DFT results

monoclinic Al2O3 (100) covered by tetragonal GeO2 (100) was studied in r²SCAN+rVV10, where its work per unit area to separate the interface into two free surfaces equals 0.63 J/m2, its shortest interatomic distance across the interface equals 1.89 Å and its interface dipole potential equals 0.83 eV.